DFT results

tetragonal Nb3B2 [No. 127] by r2SCAN → mass per unit volume 7.86 g/cm^3, energy above the lowest-energy combination of other phases -32 meV atom⁻¹, cohesion energy 7.05 eV per atom, N(EF) 0.27 per eV per atom; vs expt.: density = 7.99 g/cm³ (D5a, tetragonal, calculated from lattice constants, X-ray)
Bi2S3 [R-3m] by r2SCAN+rVV10 → mass per unit volume 6.52 g/cm^3, energy above the lowest-energy combination of other phases 33 meV atom⁻¹, cohesion energy 3.29 eV per atom; vs expt.: Bi2S3 (Pnma): cohesive energy = 1393.7 kJ/mol, or 2.8889 eV per atom (298 K, enthalpy of atomisation at 298.15 K); Bi2S3 (orthorhombic, Pnma): density = 6.78 g/cm³ (298 K)
BaAc2Al2TiO9 [Cmmm] by r2SCAN → mass per unit volume 7.75 g/cm^3, energy above the lowest-energy combination of other phases 14 meV atom⁻¹, cohesion energy 6.62 eV per atom
Zn6CF16 [I-43m] by r2SCAN → mass per unit volume 2.23 g/cm^3, energy above the lowest-energy combination of other phases 161 meV atom⁻¹, cohesion energy 3.63 eV per atom
orthorhombic Ru2W3O12 [No. 35] by r2SCAN → mass per unit volume 8.03 g/cm^3, energy above the lowest-energy combination of other phases 105 meV atom⁻¹, cohesion energy 6.00 eV per atom, N(EF) 0.09 per eV per atom
monoclinic Pt6Al3Ge2Si [No. 4] by r2SCAN → mass per unit volume 12.54 g/cm^3, energy above the lowest-energy combination of other phases 21 meV atom⁻¹, cohesion energy 5.59 eV per atom, N(EF) 0.21 per eV per atom
monoclinic Ga3F8 [No. 12] by r2SCAN → mass per unit volume 3.83 g/cm^3, energy above the lowest-energy combination of other phases 29 meV atom⁻¹, cohesion energy 4.16 eV per atom
Co5Au2Al6 [P4/mmm] by r2SCAN → mass per unit volume 8.66 g/cm^3, energy above the lowest-energy combination of other phases 23 meV atom⁻¹, cohesion energy 4.47 eV per atom, N(EF) 0.29 per eV per atom
TiTa3Si2 [Cmmm] by PBEsol → mass per unit volume 11.44 g/cm^3, energy above the lowest-energy combination of other phases -4 meV atom⁻¹, N(EF) 0.62 per eV per atom
tetragonal Ni5GeTe2 [No. 139] by r2SCAN → mass per unit volume 7.80 g/cm^3, energy above the lowest-energy combination of other phases 144 meV atom⁻¹, cohesion energy 4.05 eV per atom, N(EF) 0.56 per eV per atom
hexagonal Ti3PtC2 [No. 194] by r2SCAN → mass per unit volume 8.27 g/cm^3, energy above the lowest-energy combination of other phases 36 meV atom⁻¹, cohesion energy 6.79 eV per atom, N(EF) 0.58 per eV per atom
rhombohedral RhPd4In4Ga [No. 160] by HSE06+D3 → mass per unit volume 11.05 g/cm^3, energy above the lowest-energy combination of other phases 78 meV atom⁻¹
monoclinic Fe3Pt2Al [No. 10] by r2SCAN → mass per unit volume 11.97 g/cm^3, energy above the lowest-energy combination of other phases 112 meV atom⁻¹, cohesion energy 5.22 eV per atom, N(EF) 0.52 per eV per atom
chalcopyrite BeGeAs2 by r2SCAN → mass per unit volume 4.86 g/cm^3, energy above the lowest-energy combination of other phases -66 meV atom⁻¹, cohesion energy 3.60 eV per atom
HfW6O12 [R-3] by r2SCAN → mass per unit volume 10.37 g/cm^3, cohesion energy 6.77 eV per atom, N(EF) 0.048 per eV per atom
tetragonal SrLa2Cu2O7 [No. 139] by r2SCAN → mass per unit volume 6.68 g/cm^3, energy above the lowest-energy combination of other phases 13 meV atom⁻¹, cohesion energy 5.50 eV per atom
K5LiIn2NHS5 [P1] by r2SCAN+rVV10 → mass per unit volume 2.65 g/cm^3, energy above the lowest-energy combination of other phases 71 meV atom⁻¹, cohesion energy 3.32 eV per atom
monoclinic Nb5V7O30 [No. 3] by r2SCAN+rVV10 → mass per unit volume 4.09 g/cm^3, energy above the lowest-energy combination of other phases 23 meV atom⁻¹, cohesion energy 6.34 eV per atom
cubic BaPtBi [No. 198] by r2SCAN → mass per unit volume 9.25 g/cm^3, cohesion energy 4.17 eV per atom, N(EF) 0.25 per eV per atom
TlBiMoO5 [P-1] by r2SCAN → mass per unit volume 6.46 g/cm^3, energy above the lowest-energy combination of other phases 33 meV atom⁻¹, cohesion energy 4.71 eV per atom
Na20Ag3CuGe8Se28 [P2] by HSEsol → mass per unit volume 4.03 g/cm^3
orthorhombic BeZnGa2As2Te2 [No. 17] by r2SCAN → mass per unit volume 5.32 g/cm^3, energy above the lowest-energy combination of other phases 38 meV atom⁻¹, cohesion energy 3.09 eV per atom
hexagonal CaSc3Mg2 [No. 187] by r2SCAN+rVV10 → mass per unit volume 2.34 g/cm^3, cohesion energy 3.00 eV per atom, N(EF) 0.812 per eV per atom
CsCdZn3Ga3Al2Te3Se9 [P1] by r2SCAN+rVV10 → mass per unit volume 5.04 g/cm^3, energy above the lowest-energy combination of other phases 15 meV atom⁻¹, cohesion energy 3.36 eV per atom